{"compound": "Pt(111) with 0.9 Br per nm² on its terrace", "system": "etch step *Pt + *Br → PtBr(g) (the Pt is an adatom, and takes Br from the terrace), 1.07 nm² cell", "method": "RPBE//r2SCAN+rVV10", "remark": "not checked against measurements; its electronic state is in doubt; the open-shell product is less sure", "product desorption energy [eV]": 3.04}
{"compound": "In-Ga-Zn oxide (amorphous, 10:1:1 metal atomic ratio)", "system": "O atom (bonded to 4 In; 2.82 Å from the defect) at interstitial H (charge +1; as a hydroxyl; nearest metals In at 2.5 Å, In at 2.6 Å, In at 2.8 Å, In at 2.9 Å and In at 2.9 Å)", "method": "LAK on r2SCAN geometries", "remark": "such values missed their lab check; a learned potential made the glass; the structure isn't a minimum in HSE06; includes a lasting rearrangement of the glass", "¹⁷O quadrupole coupling C_Q (eQV_zz/h) [MHz]": -2.48}
{"compound": "a-InGaZnO4 cooled at a rate of 270 × 10¹² K/s", "system": "O atom (bonded to 1 In, 2 Ga and 1 Zn; 2.79 Å from the defect) at interstitial H (charge -1; as a hydroxyl; nearest metals Ga at 2.4 Å, In at 2.5 Å, Zn at 2.6 Å, In at 2.7 Å and Zn at 2.7 Å)", "method": "r²SCAN", "remark": "such values missed their lab check; a learned potential made the glass; it may ionize in a larger cell; metals trap two of the electrons, and in HSE06 such forms are almost never as stable as charge +1; includes a lasting rearrangement of the glass", "¹⁷O quadrupole coupling C_Q (eQV_zz/h) [MHz]": 2.49, "electric-field-gradient (EFG) asymmetry η": 0.69}
{"compound": "rock-salt GaN doped with 33.3 at.% In (cation basis)", "system": "stress-free, Ga32In16N48 SQS supercell, one configuration", "method": "LDA", "remark": "not checked against measurements", "lattice constant a [Å]": 4.400}
{"compound": "(101) surface of α-cristobalite SiO2 with a single-silanol density of 4.9 nm⁻²", "system": "etch step (*O)2GeF2 + H2O(g) → (*O)GeF2(OH) + *OH (H2O breaking the Ge-O back bond; once the site has reacted with 1 HF; Ge in place of the reacting Si atom), periodic slab with a lateral area of 1.63 nm²", "method": "HSE06-D3(BJ)//r2SCAN+rVV10", "remark": "not checked against measurements", "reactant adsorption energy (negative if bound) [eV]": -0.44, "relative energy of the product (separated reactants = 0) [eV]": -0.01, "reaction energy ΔE at the best site identified (product minus isolated reactants) [eV]": -0.29}
{"compound": "InP", "space_group": "F-43m", "system": "Te on P's site at the antiphase boundary on (110), after sliding sideways from the ideal structure, charge +1", "method": "PBEsol on r2SCAN geometries", "remark": "not checked against measurements; the reference site may not be converged", "ΔE_seg (site adjacent to the fault plane, nearest position, negative = segregation favored) [eV]": 0.339, "minimum segregation energy among sites near the fault, negative if attractive [eV]": 0.022}
{"compound": "amorphous Ta2O5 film surface with an areal OH density of 4.7/nm²", "system": "reaction C5H13O3Si* + H* → C5H14O3Si at a full inhibitor layer of trimethoxy(propyl)silane (bound by Si(nPr)(OMe)3 + H* → SiC5H13O2* + CH4O; 1.6 per nm²), lateral cell area: 1.27 nm²", "method": "rev-vdW-DF2//r2SCAN+rVV10", "remark": "r2SCAN+rVV10 missed its lab check on layers' densities and losses; one patch of a glass that a learned potential made; other bonds change too; the slab has a lower form", "ΔE_rxn (adsorbed products) [eV]": 0.53, "ΔE_rxn (separated products) [eV]": 2.11, "desorption energy of the gaseous by-product [eV]": 1.57}
{"compound": "niobium", "space_group": "Im-3m", "system": "substitutional iridium impurity", "method": "r2SCAN + defect scattering theory", "specific residual resistivity (dilute limit) [μΩ cm per at.%]": 1.89}
{"compound": "gaseous InMe2(CH2tBu)⁻", "system": "doublet, anion of: dimethyl(neopentyl)indium", "method": "ωB97X-D3(BJ)", "zero-point vibrational energy [eV]": 5.937}
{"compound": "diamond-cubic germanium", "space_group": "Fd-3m", "system": "vacancy-mediated selenium diffusion on the germanium sublattice, path: the lowest for long-range travel, charge -2", "method": "GGA-PBEsol", "activation barrier for hopping [eV]": 0.95}
{"compound": "gaseous In(NH2)2⁺", "system": "singlet, cation of: diamidoindium", "method": "ωB97X-D3(BJ)", "zero-point vibrational energy [eV]": 1.368, "minimum harmonic frequency ω_min [cm⁻¹]": 145, "highest harmonic frequency [cm⁻¹]": 3675}
{"compound": "reaction Al(iPr-amd)I2* → Al(iPr-amd)I* + I* on Al/Co-terminated CoAl(110)", "system": "iPr-amd: N,N'-diisopropylacetamidinate", "method": "rev-vdW-DF2", "remark": "this method missed its lab check; an adsorbate has partly split; the program warned about an electronic state", "activation energy from the adsorbed reactant [eV]": 0.21}
{"compound": "an O vacancy in amorphous In-Ga-Zn oxide (In:Ga:Zn = 1:3:2)", "system": "mean over 5 sites with 2 Ga + 1 Zn around the O site, Fermi level at the conduction band minimum, against ½O2", "method": "HSE06", "remark": "a learned potential made the glass; not checked against measurements", "E_f (q = 0) [eV]": 3.86}
{"compound": "gaseous BF", "system": "name: boron monofluoride", "method": "binary-encounter-Bethe (BEB) theory on Hartree-Fock orbitals with an ωB97M-V threshold", "remark": "not checked against measurements", "maximum total electron-impact ionization cross section [Å²]": 2.71, "peak position of the electron-impact ionization cross section [eV]": 87}
{"compound": "Heusler Pd2HfAl", "space_group": "Fm-3m", "system": "r2SCAN structure", "method": "r2SCAN + SOC", "remark": "the lattice has imaginary phonons at 295 K in one or more functionals", "vF (Fermi-surface average) [×10⁵ m/s]": 5.32}
{"compound": "O_i defect in amorphous In-Ga-Zn oxide, cation ratio In:Ga:Zn = 3:2:1", "system": "at a site where it rests at charge 0 as a peroxide ion, with O bonded to In at 2.14 Å, In at 2.14 Å, and O bonded to Zn at 1.96 Å, In at 2.24 Å, Zn at 2.30 Å", "method": "HSE06", "remark": "a learned potential made the glass; not checked against measurements, and a related check on crystals missed; a single hole may be bound too weakly; one site in one model", "effective correlation energy U [eV]": -0.14}